First-principles data

Calculations on the (100) surface of Mg₂TaN₃ (Cmc2₁) (15.2-Å-thick slab) with DFT-r2SCAN yield an E_vac − E_CBM of 1.64 eV.